{"compound": "loss of one I atom from adsorbed SiI₄ to the surface, forming SiI₃* and I*, on Si-terminated Mo₅Si₃(110)", "method": "harmonic transition-state theory on RPBE//rev-vdW-DF2", "remark": "the barrier may be too low, as DFT didn't follow the whole path; it probably has a faster way to split", "log10 of the forward rate constant in s⁻¹ at 200 °C": 9.0, "log10 of the forward rate constant in s⁻¹ at 300 °C": 9.7, "log10 of the forward rate constant in s⁻¹ at 400 °C": 10.1, "300 °C reverse rate constant per site at unit coverages, log10(k/s⁻¹)": 6.1, "log10 of the reactive sticking probability at 300 °C": -1.7}
{"compound": "Langmuir–Hinshelwood reaction between Al(N(CH₃)₂)2* and RuF₅* yielding Al(N(CH₃)₂)2F* and RuF₄* on the Al/Ru-terminated RuAl(110) slab", "method": "harmonic transition-state theory on r²SCAN+rVV10//rev-vdW-DF2", "remark": "the same calculation in rev-vdW-DF2 missed its lab check on barriers; a lower path, on which other bonds change too, may exist; the slab's lower magnetic state isn't used", "lg(kf/s⁻¹) at 200 °C, site-normalised, unit coverages": 5.7, "lg(kf/s⁻¹) at 300 °C, site-normalised, unit coverages": 7.0, "lg(kf/s⁻¹) at 400 °C, site-normalised, unit coverages": 7.9}
{"compound": "reaction Ir(C2H4)(Cp)* → Ir(Cp)* + C2H4* on Ir(111)", "method": "harmonic transition-state theory on rev-vdW-DF2", "remark": "this method missed its lab check on barriers; an adsorbate's ring lies on the surface, and has nearly left its metal; the barrier may be far too high, as the path may not begin at the reactant's lowest pose", "log10 of the forward rate constant in s⁻¹ at 200 °C": 3.3, "log10 of the forward rate constant in s⁻¹ at 300 °C": 5.2, "log10 of the forward rate constant in s⁻¹ at 400 °C": 6.5}
{"compound": "reaction Ru(CH2CHCH2)2(cod)* → Ru(CH2CHCH2)(cod)* + CH2CHCH2* on Ru(0001) precovered with 1.9 CH2CHCH2 per nm²", "system": "1.59 nm² cell, cod: 1,5-cyclooctadiene", "method": "harmonic transition-state theory on RPBE//rev-vdW-DF2", "remark": "the path may rise further; a lower path may have been missed; only an estimate, as no saddle converged; may be too fast, as any rise to the separated fragments isn't counted; the reactant is unbound in this method, so this means little", "log10 of the forward rate constant in s⁻¹ at 200 °C": 5.6, "log10 of the forward rate constant in s⁻¹ at 300 °C": 6.9, "log10 of the forward rate constant in s⁻¹ at 400 °C": 7.9}
{"compound": "dissociation of adsorbed MoO₂I₂ into adsorbed MoOI₂ and O on Al-precovered Mo(321) (5.4 Al atoms per nm²)", "system": "surface cell area 1.11 nm²", "method": "harmonic transition-state theory on rev-vdW-DF2", "remark": "this method missed its lab check on clean surfaces' barriers; it may split as it lands; may be too fast, as any rise to the separated fragments isn't counted", "log10 of the forward rate constant in s⁻¹ at 200 °C": 9.6, "log10 of the forward rate constant in s⁻¹ at 300 °C": 10.2, "log10 of the forward rate constant in s⁻¹ at 400 °C": 10.6}
{"compound": "surface reaction HF(a) → F(a) + H(a) over Si-terminated Mo₃Si(110) precovered by F at 8.9 per nm²", "system": "surface cell area 1.35 nm²", "method": "harmonic transition-state theory on optB88-vdW//rev-vdW-DF2", "remark": "the same calculation in rev-vdW-DF2 missed its lab check on clean surfaces' barriers; the surface itself rearranges", "log10 of the forward rate constant in s⁻¹ at 200 °C": 4.5, "log10 of the forward rate constant in s⁻¹ at 300 °C": 6.0, "log10 of the forward rate constant in s⁻¹ at 400 °C": 7.1, "300 °C reverse rate constant per site at unit coverages, log10(k/s⁻¹)": 1.3}
{"compound": "the reaction SiIN(C(CH3)(NCH3))(CH3)* → Me-amd* + SiI* on Ni/Si-terminated NiSi(010) (axes b < a < c)", "system": "Me-amd: N,N'-dimethylacetamidinate", "method": "harmonic transition-state theory on rev-vdW-DF2", "remark": "this method missed its lab check on barriers; the barrier may be too low, as DFT didn't follow the whole path", "log10 of the forward rate constant in s⁻¹ at 200 °C": 10.7, "log10 of the forward rate constant in s⁻¹ at 300 °C": 11.0, "log10 of the forward rate constant in s⁻¹ at 400 °C": 11.1, "300 °C reverse rate constant per site at unit coverages, log10(k/s⁻¹)": 5.8}
{"compound": "reaction Rh(EtCp)(chd)* → Rh(cyclo[C(CHCH3)CHCHCHCH])(chd)* + H* on Rh(211)", "system": "chd: 1,3-cyclohexadiene", "method": "harmonic transition-state theory on optB88-vdW//rev-vdW-DF2", "remark": "the same calculation in rev-vdW-DF2 missed its lab check on barriers; an adsorbate's ring lies on the surface, and has nearly left its metal", "log10 of the forward rate constant in s⁻¹ at 200 °C": 5.8, "log10 of the forward rate constant in s⁻¹ at 300 °C": 7.1, "log10 of the forward rate constant in s⁻¹ at 400 °C": 8.0, "300 °C reverse rate constant per site at unit coverages, log10(k/s⁻¹)": -5.1}
{"compound": "surface reaction Si₃H₈* → SiH₃SiHSiH₃* + H* over Si-terminated CoSi₂(111) with a preadsorbed cyclopentadienyl density of 4.0 per nm²", "system": "surface cell area 1.49 nm²", "method": "harmonic transition-state theory on rev-vdW-DF2", "remark": "this method missed its lab check on clean surfaces' barriers; the layer has a lower arrangement that the search missed; the barrier may be too high, as the path starts above the reactants' lowest state", "log10 of the forward rate constant in s⁻¹ at 200 °C": -4.6, "log10 of the forward rate constant in s⁻¹ at 300 °C": -1.8, "log10 of the forward rate constant in s⁻¹ at 400 °C": 0.1, "base-10 logarithm of the reaction probability per incident gas molecule at 300 °C, if not blocked by the layer": -13.5}
{"compound": "SiH₄* dissociation to SiH₃* + H* over Si-precovered, Si-terminated TaSi₂(101̄2) (11.8 adatoms/nm²)", "system": "surface cell area 1.53 nm²", "method": "harmonic transition-state theory on optB88-vdW//rev-vdW-DF2", "remark": "the same calculation in rev-vdW-DF2 missed its lab check on clean surfaces' barriers", "log10 of the forward rate constant in s⁻¹ at 200 °C": 5.8, "log10 of the forward rate constant in s⁻¹ at 300 °C": 6.9, "log10 of the forward rate constant in s⁻¹ at 400 °C": 7.6, "300 °C reverse rate constant per site at unit coverages, log10(k/s⁻¹)": -1.8, "log10 of the reactive sticking probability at 300 °C": -4.2}
{"compound": "elementary step Al(N(CH₃)₂)2I(ads) → Al(N(CH₃)₂)2(ads) + I(ads) on ZrAl₃(110) (D0₂₃ structure, Al termination)", "method": "harmonic transition-state theory on r²SCAN+rVV10//rev-vdW-DF2", "remark": "the same calculation in rev-vdW-DF2 missed its lab check on barriers", "log10 of the forward rate constant in s⁻¹ at 200 °C": 8.9, "log10 of the forward rate constant in s⁻¹ at 300 °C": 9.5, "log10 of the forward rate constant in s⁻¹ at 400 °C": 10.0, "300 °C reverse rate constant per site at unit coverages, log10(k/s⁻¹)": 7.9, "log10 of the reactive sticking probability at 300 °C": 0.0}
{"compound": "the reaction Al(CH3CH(CH2)CH3)2(Cp)* → Al(CH3CH(CH2)CH3)(Cp)* + CH3CH(CH2)CH3* on Al-terminated NiAl(100)", "method": "harmonic transition-state theory on optB88-vdW//rev-vdW-DF2", "remark": "the same calculation in rev-vdW-DF2 missed its lab check on barriers; a bond is so stretched that an adsorbate may be little more than its pieces; an adsorbate's ring lies on the surface, and has nearly left its metal", "log10 of the forward rate constant in s⁻¹ at 200 °C": 3.6, "log10 of the forward rate constant in s⁻¹ at 300 °C": 5.1, "log10 of the forward rate constant in s⁻¹ at 400 °C": 6.1}
{"compound": "CHNC_ads → CH_ads + CN_ads on ScSi(010) (Sc/Si-term., c < a < b)", "method": "harmonic transition-state theory on RPBE//rev-vdW-DF2", "log10 of the forward rate constant in s⁻¹ at 200 °C": 4.4, "log10 of the forward rate constant in s⁻¹ at 300 °C": 5.9, "log10 of the forward rate constant in s⁻¹ at 400 °C": 7.0, "300 °C reverse rate constant per site at unit coverages, log10(k/s⁻¹)": -5.4}
{"compound": "H transfer to the surface (Si₂H₆* → SiH₃SiH₂* + H*) on the Si-terminated NiSi₂(111) slab with a preadsorbed Ni layer of 15.6 atoms nm⁻²", "system": "surface cell area 1.15 nm²", "method": "harmonic transition-state theory on RPBE//rev-vdW-DF2", "remark": "the surface itself rearranges; an adsorbate has partly split", "log10 of the forward rate constant in s⁻¹ at 200 °C": 7.7, "log10 of the forward rate constant in s⁻¹ at 300 °C": 8.8, "log10 of the forward rate constant in s⁻¹ at 400 °C": 9.5}
{"compound": "splitting of surface-bound SiH₃N(CH₃)₂ into adsorbed SiH₂N(CH₃)₂ and one hydrogen adatom on the silicon-terminated (112) face of tetragonal WSi₂ precovered with 6.4 bromine atoms per square nanometer", "system": "surface cell area 1.24 nm²", "method": "harmonic transition-state theory on r²SCAN+rVV10//rev-vdW-DF2", "remark": "the same calculation in rev-vdW-DF2 missed its lab check on clean surfaces' barriers; the surface itself rearranges; the layer has a lower arrangement that the search missed; the layer rearranges into a higher form than its reference, and a lower one may exist; DFT didn't follow the whole path; may be too fast, as any rise to the separated fragments isn't counted", "log10 of the forward rate constant in s⁻¹ at 200 °C": 0.1, "log10 of the forward rate constant in s⁻¹ at 300 °C": 1.8, "log10 of the forward rate constant in s⁻¹ at 400 °C": 3.0}
{"compound": "reaction Cu(hfac)(cod)* → Cu(cyclo[CCH2CH2CHCHCH2CH2CH])(hfac)* + H* on Al/Cu-terminated θ-CuAl2(101)", "system": "cod: 1,5-cyclooctadiene, hfac: hexafluoroacetylacetonate", "method": "harmonic transition-state theory on r²SCAN+rVV10//rev-vdW-DF2", "remark": "the same calculation in rev-vdW-DF2 missed its lab check on barriers; the surface itself rearranges; it probably has a faster way to split", "log10 of the forward rate constant in s⁻¹ at 200 °C": -1.9, "log10 of the forward rate constant in s⁻¹ at 300 °C": 0.8, "log10 of the forward rate constant in s⁻¹ at 400 °C": 2.7, "300 °C reverse rate constant per site at unit coverages, log10(k/s⁻¹)": 0.5, "log10 of the reactive sticking probability at 300 °C": 0.0}